DFT results

formula	space group	system	functional	result
tetragonal Sc2CO	P4/mmm	-	DFT (r2SCAN)	phonon-limited resistivity at 300 K along the best direction in r2SCAN 19.13 μΩ cm; ratio of the highest to the lowest resistivity by direction in r2SCAN 1.03; phonon-limited resistivity at 77 K by Ziman's formula in r2SCAN 0.60 μΩ cm; rise of the phonon-limited resistivity with temperature at 300 K in r2SCAN 0.52 % per K; Drude lifetime of the electrons at 300 K 36.2 fs; plasma energy in r2SCAN 2.65 eV
tetragonal Al4PtSrSi2	P4/mmm	-	DFT-PBEsol	magnetic moment 0.00 μB/atom
orthorhombic RuP2S2	Cmce	-	DFT (r2SCAN)	magnetic moment 0.00 μB/atom
TlCu4Te4	C2/m	-	r2SCAN+rVV10, from the optical spectrum	plasma energy of the free electrons 3.83 eV
hexagonal Zn3Mg2Li	P6_3/mmc	-	DFT (r2SCAN)	volume 16.2 Å³/atom
Sr6Y2NiPt	Amm2	-	DFT (r2SCAN)	volume 40.6 Å³/atom
cubic InZr3H	Pm-3m	-	PBEsol with the coupling to phonons	Sommerfeld coefficient γ 14.86 mJ/(mol K²)
trigonal Zr2MgCF4	P-3m1	-	r2SCAN+rVV10	formation energy -2.94 eV/atom
rhombohedral Nb2PTe2	R-3m	wavelength: 633, thickness: 10	r2SCAN+rVV10, from the optical spectrum	plasma energy of the free electrons 3.46 eV
monoclinic TiCuCs3S4	C2	-	DFT (r2SCAN)	volume 34.7 Å³/atom
ThAs	P63/mmc	-	DFT (r2SCAN)	density 9.06 g/cm³; cohesive energy 5.80 eV/atom; states at Fermi level 0.547 per eV per atom
tetragonal In2Ag2La	I4/mmm	-	DFT (r2SCAN)	magnetic moment 0.00 μB/atom
rhombohedral ScAuS2	R-3m	-	r2SCAN, of the electrons alone, at long wavelengths	refractive index 2.674; birefringence 0.383
tetragonal Mn2Ba2SbAsF2	P4/nmm	-	r2SCAN, averaged at 300 K	mean hole mass 0.58 mₑ
tetragonal Pt4Pd3Ir3H2	P-4m2	-	DFT (r2SCAN)	formation energy -0.03 eV/atom
tetragonal AlRbSi	P4/nmm	-	DFT (r2SCAN)	formation energy -0.12 eV/atom